crystal  space group  system  functional  remark  result
Mn1 Pd1 S2  R-3m  -  LDA  doubtful: it includes the strain energy of another functional's geometry  ΔHf -0.54 eV atom⁻¹
MoTaS4  P-6m2  -1.5% uniaxial strain along [0001]  PBEsol+DMFT  -  long-time d-shell moment in the paramagnet (maximum over sites) 0.055 μB; largest instantaneous d-shell magnetic moment 1.742 μB; effective mass enhancement 1.006
S1 Se2 Te2 Zn5  P1  P1-ordered, unlike-pair fraction 39%  HSE  -  calculated bandgap 2.03 eV
In2 Sc6 Sn1 Zn6  C2/m  -  r²SCAN  -  calculated bandgap 0.00 eV
Fe7 Nb6  R-3m  under 2 GPa  GGA-PBEsol  -  volume per atom 13.4 Å³/atom
Ag1 Cu4 Ir1  P3m1  -  GGA-PBEsol  -  ΔHf 0.15 eV atom⁻¹
cesium tetrafluoroantimonate(III)  C2  -  r²SCAN  doubtful: two programs disagree under PBEsol  lattice constant a 7.979 angstrom
ordered CdS0.5Se0.5  Fddd  -  HSE  -  lattice constant a 5.580 angstrom; lattice parameter c 11.14 angstrom; crystal density 6.434 g/cm^3; avg. NN distance rNN 2.725 angstrom
Cu1 Ni1 Si1 Sr1  P6_3mc  +1.6% strain applied along the [11-20] axis  r²SCAN  -  density of states within about 0.2 eV of the Fermi energy 0.417 states/eV per atom; energy difference ΔE with respect to the unstrained lattice 1.951 meV/atom; uniaxial stress (+ tensile, − compressive) 2.303 GPa
H1 La1 S1  P-6m2  -  HSE  -  electron effective mass 0.34 m0
chlorine  C2/m  -  r²SCAN  doubtful: it includes the strain energy of another functional's geometry  ΔE relative to P21/c 7.72 meV/atom
AsSeCl  P21/m  -  r²SCAN+D3(BJ)  -  Im(ñ) at 193 nm 2.103
Mg1 S5 Se1 Zn5  P3m1  -  mTASK  -  calculated Eg (direct) 3.532 eV
Mo3 Nb1 Ta2  P4/mmm  -  GGA-PBEsol  -  density of states within about 0.4 eV of the Fermi energy 0.730 states/eV per atom
ordered GaSe0.5S0.5  R3m  -  PET-OMat-S+D3(BJ) (machine-learned potential)  -  softest optical mode frequency at q = 0 (negative if unstable) 58.67 cm⁻¹
Ba1 Cu2 P2 Sn1  P-3m1  -  HSE03  -  density of states within about 0.2 eV of the Fermi energy 0.187 states/eV per atom
C4 Cl3 Co1 O4 Si1  R3  -  rVV10  -  electron effective mass 3.52 m0
Ag2 Mn1 Rh5  I4/mmm  -  MACE-MPA-0 (machine-learned potential)  not the ground state  C44 80.09 GPa; polycrystalline Poisson's ratio ν (Hill average) 0.311; isotropic aggregate VP 4.812 km/s; polycrystalline transverse sound velocity 2.523 km/s; θD from the mean sound velocity 340.9 K
SiSb3  R-3m  -  PET-MAD-S 1.6 (machine-learned potential)  -  C44 2.52 GPa; polycrystalline Poisson's ratio ν (Hill average) 0.348
AgBC4N4  P-43m  -0.8% uniaxial strain along [001]  r²SCAN  -  calculated Eg (direct) 4.630 eV
HfCr2In  P4/mmm  -  PET-OMat-S (machine-learned potential)  not the ground state; without LO-TO splitting  top zone-centre optical mode 248 cm⁻¹
rhombohedral LAO  R-3c  shear strain of +3.6% between the [1-100] and [11-20] directions  MGGAC  -  directionally averaged hole effective mass (harmonic mean) 1.521 m0
InGaAl5As7  R3m  -  PET-OMAD-S (machine-learned potential)  -  volume per atom 23.6 Å³/atom
Au1 Pd3  Cmmm  -  GGA-PBEsol  -  lattice constant a 5.561 angstrom; lattice parameter b 7.846 angstrom; lattice parameter c 2.775 angstrom; crystal density 14.16 g/cm^3; avg. NN distance rNN 2.775 angstrom